With r2SCAN-D4//ωB97X-D3(BJ), we obtain for the gas-phase ligand exchange Rh(EtCp)(CO)2 + AlCl3 → RhCl(CO)2 + Al(EtCp)Cl2 (remark: not checked against measurements) a relative enthalpy ΔH of the singlet TS in step 2 of 2 at 298 K (separated reactants as zero) of 2.3 kJ mol⁻¹. Calculations on the gas-phase ligand exchange Cu(hfac)(cod) + BH3 → CuH(cod) + BH2OC(CF3)(CHC(CF3)(O)) (cod: 1,5-cyclooctadiene, hfac: hexafluoroacetylacetonate) with PBE0-D3(BJ)//ωB97X-D3(BJ) (remark: not checked against measurements) yield a relative enthalpy ΔH of the singlet TS in step 2 of 2 at 298 K (separated reactants as zero) of 77.3 kJ mol⁻¹. Calculations on the gas-phase silylation Rh(Me-amd)(CO)2 + SiH4 → Rh(SiH3)(CO)2 + HMe-amd (HMe-amd: N,N'-dimethylacetamidine, Me-amd: N,N'-dimethylacetamidinate) with r2SCAN-D4//ωB97X-D3(BJ) (remark: not checked against measurements; DFT didn't confirm the whole path; the saddle lies below the separated products; part of the path wasn't followed, so the barrier may be higher) yield an enthalpy of the singlet transition state relative to the separated reactants at 298 K of 47.6 kJ mol⁻¹. Calculations on the gas-phase protolysis PtCl2(CO)2 + CH3C(O)OH → Pt(CH3C(O)O)Cl(CO)2 + HCl with ωB97M-V//ωB97X-D3(BJ) (remark: this method missed its lab check on activation energies) yield a relative enthalpy ΔH of the singlet TS in step 1 of 2 at 298 K (separated reactants as zero) of 28.1 kJ mol⁻¹. With r2SCAN-D4//ωB97X-D3(BJ), we obtain for the gas-phase reaction RuCp2 + Si(NH2)(OSiH3)3 → Ru(NH2)Cp + Si(OSiH3)3(cyclo[CHCHCHCHCH]) (second reactant: a molecular model of an amino group on oxide; surface modeled: silicon oxynitride) (remark: not checked against measurements; another of the model's groups binds in the highest saddle, which may lie too low) a relative enthalpy ΔH of the singlet TS in step 2 of 2 at 298 K (separated reactants as zero) of 232.9 kJ mol⁻¹. With r2SCAN-D4//ωB97X-D3(BJ), we obtain for the gas-phase silylation Rh(hfac)(CO)2 + SiHCl3 → Rh(SiCl3)(CO)2 + Hhfac (Hhfac: hexafluoroacetylacetone (enol), hfac: hexafluoroacetylacetonate) (remark: not checked against measurements) a relative enthalpy ΔH of the singlet TS in step 2 of 2 at 298 K (separated reactants as zero) of 81.7 kJ mol⁻¹. Calculations on the gas-phase ligand exchange WBr5 + TiCl4 → WBr4Cl + TiBrCl3 with PW6B95-D3(BJ)//ωB97X-D3(BJ) (remark: not checked against measurements; strong spin-orbit coupling is left out) yield a relative enthalpy of the transition state at 298 K, doublet path, step 1/2, versus separated reactants of -19.1 kJ mol⁻¹. Calculations on WCl₆ + Al(N(CH₃)₂)3 → W(N(CH₃)₂)Cl₅ + Al(N(CH₃)₂)2Cl (ligand exchange, gas phase) with ωB97M-V//ωB97X-D3(BJ) (remark: not checked against measurements) yield a relative enthalpy ΔH of the singlet TS in step 2 of 2 at 298 K (separated reactants as zero) of -51.0 kJ mol⁻¹. With CCSD(T)//ωB97X-D3(BJ), we obtain for SiCl(CH₃)₃ + PH₃ → CH₃Si(CH₃)₂PH₂ + HCl (gas-phase protonolysis) (remark: the same calculation in ωB97M-V missed its lab check on activation energies) a relative enthalpy ΔH of the singlet TS in step 1 of 2 at 298 K (separated reactants as zero) of 139.8 kJ mol⁻¹. With CCSD(T)//ωB97X-D3(BJ), we obtain for the bimolecular gas-phase exchange PtH(CH₃)(CO)₂ + SiH₄ → PtH₂(CO)₂ + SiH₃CH₃ (remark: not checked against measurements; DFT didn't confirm the whole path; its basis overbinds saddles with such heavy atoms, so the barrier is probably too low) a relative enthalpy ΔH of the singlet TS in step 1 of 2 at 298 K (separated reactants as zero) of 63.9 kJ mol⁻¹. Calculations on the gas-phase protolysis Ru(CH3)Cp(CO)2 + CH3OH → Ru(CH3O)Cp(CO)2 + CH4 with PW6B95-D3(BJ)//ωB97X-D3(BJ) (remark: the same calculation in ωB97M-V missed its lab check on activation energies) yield a relative enthalpy ΔH of the singlet TS in step 2 of 2 at 298 K (separated reactants as zero) of 63.0 kJ mol⁻¹. With r2SCAN-D4//ωB97X-D3(BJ), we obtain for the reaction of IrCl(CO)₃ with SiHCl₃ to form Ir(SiCl₃)(CO)₃ and HCl in the gas phase (remark: not checked against measurements) a relative enthalpy ΔH of the singlet TS in step 2 of 2 at 298 K (separated reactants as zero) of 30.9 kJ mol⁻¹. With PBE0-D3(BJ)//ωB97X-D3(BJ), we obtain for the protolysis reaction PtF₆(g) + (CH₃)₂NNH₂(g) → Pt(CH₃N(CH₃)NH)F₅(g) + HF(g) (remark: the same calculation in ωB97M-V missed its lab check on activation energies; one step's saddle wasn't found in DFT; strong spin-orbit coupling is left out) a relative enthalpy ΔH of the singlet TS in step 2 of 2 at 298 K (separated reactants as zero) of -382.5 kJ mol⁻¹. With PW6B95-D3(BJ)//ωB97X-D3(BJ), we obtain for the gas-phase ligand exchange MoBr4 + SiH2Cl2 → MoHBr3 + SiHBrCl2 (remark: not checked against measurements; part of the path wasn't followed, so the barrier may be higher) a triplet-path TS enthalpy at 298 K with respect to infinitely separated reactants of 82.6 kJ mol⁻¹. With PW6B95-D3(BJ)//ωB97X-D3(BJ), we obtain for the gas-phase protolysis W(NH2)2Cl4 + NH3 → W(NH2)3Cl3 + HCl (remark: the same calculation in ωB97M-V missed its lab check on activation energies) a relative enthalpy ΔH of the singlet TS in step 1 of 2 at 298 K (separated reactants as zero) of 27.0 kJ mol⁻¹. With PW6B95-D3(BJ)//ωB97X-D3(BJ), we obtain for gas-phase SiH₄ activation by Mo(CH₂CHCHCH₂)₂ through oxidative addition to yield MoH(CH₂CHCHCH₂)₂(SiH₃) (remark: the same calculation in ωB97M-V missed its lab check on activation energies; a lower saddle may exist; part of the path wasn't followed, so the barrier may be higher) a triplet-path TS enthalpy at 298 K with respect to infinitely separated reactants of -15.4 kJ mol⁻¹. Calculations on the bimolecular gas-phase exchange WOF₄ + SiCl₄ → WOClF₃ + SiCl₃F with r2SCAN-D4//ωB97X-D3(BJ) (remark: not checked against measurements; part of the path wasn't followed, so the barrier may be higher) yield an enthalpy of the singlet transition state relative to the separated reactants at 298 K of 70.9 kJ mol⁻¹. Calculations on the gas-phase protolysis Ru(C2H5)Cp(CO)2 + H2O2 → Ru(OOH)Cp(CO)2 + C2H6 with ωB97M-V//ωB97X-D3(BJ) (remark: this method missed its lab check on activation energies) yield a relative enthalpy ΔH of the singlet TS in step 1 of 2 at 298 K (separated reactants as zero) of 155.5 kJ mol⁻¹. With PBE0-D3(BJ)//ωB97X-D3(BJ), we obtain for the gas-phase reaction MoH2Cp2 + Si(OCH3)(OSiH3)3 → MoH(OSi(OSiH3)3)Cp2 + CH4 (second reactant: a molecular model of a methoxy group; surface modeled: silica) (remark: not checked against measurements) a relative enthalpy ΔH of the singlet TS in step 2 of 2 at 298 K (separated reactants as zero) of 79.6 kJ mol⁻¹. Calculations on the bimolecular gas-phase exchange MoO₂Br₂ + TiCl₄ → MoO₂BrCl + TiBrCl₃ with ωB97M-V//ωB97X-D3(BJ) (remark: not checked against measurements; a lower saddle may exist) yield a relative enthalpy ΔH of the singlet TS in step 1 of 2 at 298 K (separated reactants as zero) of 27.3 kJ mol⁻¹. With ωB97M-V//ωB97X-D3(BJ), we obtain for the formation of Cu(C₂H₅)(acac) and Al(C₂H₅)₂(acac) from Cu(acac)2 and Al(C₂H₅)₃ by gas-phase ligand exchange (acac: acetylacetonate) (remark: not checked against measurements; a far lower saddle may exist) a relative enthalpy of the transition state at 298 K, doublet path, step 1/2, versus separated reactants of -24.9 kJ mol⁻¹. Calculations on the gas-phase ligand exchange Ru(acac)2(CO)2 + Al(CH3)2Cl → Ru(acac)Cl(CO)2 + Al(acac)(CH3)2 (acac: acetylacetonate) with PBE0-D3(BJ)//ωB97X-D3(BJ) (ωB97X-V for some structures) (remark: not checked against measurements) yield a relative enthalpy ΔH of the singlet TS in step 1 of 2 at 298 K (separated reactants as zero) of -43.2 kJ mol⁻¹. Calculations on the bimolecular gas-phase exchange NiCl₂ + SiH₂Cl₂ → NiHCl + SiHCl₃ with r2SCAN-D4//ωB97X-D3(BJ) (ωB97X-V for some structures) (remark: not checked against measurements) yield an enthalpy of the activated complex at 298 K relative to the separated-reactant asymptote (triplet route, elementary step 1 of 2) of 8.1 kJ mol⁻¹. With ωB97M-V//ωB97X-D3(BJ), we obtain for Ta(NH₂)I₄ + NH₃ → Ta(NH₂)₂I₃ + HI (gas-phase protonolysis) (remark: this method missed its lab check on activation energies) a relative enthalpy ΔH of the singlet TS in step 2 of 2 at 298 K (separated reactants as zero) of 17.8 kJ mol⁻¹.